Formula; System; Theory; Remark; Result
solid Al(C4H14BN2)2H (C4H14BN2 has SMILES CN(C)[BH2-]N(C)C); molecular crystal, space group Pnn2, 2 formula units per primitive cell, an ordered model of a disordered crystal; PBE0-D4//rev-vdW-DF2; "the same calculation in rev-vdW-DF2 missed its lab check on differences between like compounds; melting and decomposition are ignored; this method overstates metal-organics' vapor pressures, on average over tenfold"; "log10 VP (Pa, 25 °C) -0.5; log10 VP (Pa, 100 °C) 2.6; log10 VP (Pa, 150 °C) 4.1; log10 VP (Pa, 200 °C) 5.2; subl. temp. (VP = 1 mmHg) 359 K"
CdCl2 as a crystalline solid; layered structure, space group R-3m, 1 formula unit per primitive cell; r2SCAN+rVV10//rev-vdW-DF2; "the same calculation in rev-vdW-DF2 missed its lab check on differences between like compounds; melting and decomposition are ignored"; "log10 VP (Pa, 25 °C) -19.8; log10 VP (Pa, 400 °C) -1.2; log10 VP (Pa, 450 °C) -0.2; log10 VP (Pa, 500 °C) 0.6; subl. temp. (VP = 1 mmHg) 878 K"
solid In(CH2tBu)2(acac) (CH2tBu has SMILES CC(C)(C)[CH2-]); molecular crystal, space group P-1, 2 formula units per primitive cell; r2SCAN+rVV10//rev-vdW-DF2; "the same calculation in rev-vdW-DF2 missed its lab check on differences between like compounds; melting and decomposition are ignored"; "log10 VP (Pa, 25 °C) -3.5; log10 VP (Pa, 50 °C) -1.8; log10 VP (Pa, 100 °C) 0.9; log10 VP (Pa, 150 °C) 2.9; subl. temp. (VP = 1 mmHg) 402 K"
Mo(C6H6)(CO)3 as a crystalline solid; molecular crystal, space group P21/m, Z = 2 in the primitive cell; r2SCAN+rVV10//rev-vdW-DF2; "the same calculation in rev-vdW-DF2 missed its lab check on differences between like compounds; melting and decomposition are ignored; a very soft mode may overstate the entropy and pressure"; "log10 VP (Pa, 25 °C) -4.3; log10 VP (Pa, 75 °C) -1.5; log10 VP (Pa, 125 °C) 0.6; log10 VP (Pa, 175 °C) 2.3; subl. temp. (VP = 1 mmHg) 444 K"